Calculated properties

When Rb3ScV2O8 in P-3m1 is calculated with r2SCAN+rVV10, the volume per atom is 16.1 A^3/atom.
We ran DFT (r2SCAN) on Li₃Be₂Al₂F₁₃ in #149 and found that its volume per atom is 11.1 A^3/atom.